Al3Zr5N (space group No. 193), C on the N site (C_N), 1/4 substitution | r²SCAN | substitution energy: 2.00 eV
Pt5S5Se3Te2 (space group No. 156), I on the Se site (I_Se) (site 1 of 3), 1/9 substitution | SevenNet-l3i5 (machine-learned potential) (remark: doubtful: it includes the strain energy of another functional's geometry) | substitution energy: 0.28 eV
SnZnLa (space group No. 194), Hf on the La site (Hf_La) (site 1 of 2), 1/12 substitution | MACE-MPA-0 (machine-learned potential) | substitution energy: 2.33 eV
Hf5ZrTi2N4 (space group P1), B substituting for N (next to 3 Hf, 2 Ti and 1 Zr), 1 in 12 | PBEsol | substitution energy: 2.83 eV
AlIn3Sc2N6 (space group No. 25), C on the N site (C_N) (site 4 of 6), 1/12 substitution | r2SCAN+D3(BJ)-ATM | substitution energy: 3.81 eV
Sn3Ca9O2 (space group No. 164), Ga on the Sn site (Ga_Sn) (site 2 of 2), 1/6 substitution | PET-OMat-S+D3(BJ) (machine-learned potential) | substitution energy: 1.35 eV
Ni4Co2FeMn (space group No. 115), Cu on the Mn site (Cu_Mn), 1/4 substitution | r²SCAN | substitution energy: 1.00 eV
TiNbWAl9 (space group Cm), Mo substituting for Nb, 1 in 5 | r²SCAN | substitution energy: 0.54 eV